First-principles data

V6RhSi (#200) by MS-B86bl → average volume per atom 13 Å3/atom
Y3Ag2Ga (#123) by mBEEF → average volume per atom 24 Å3/atom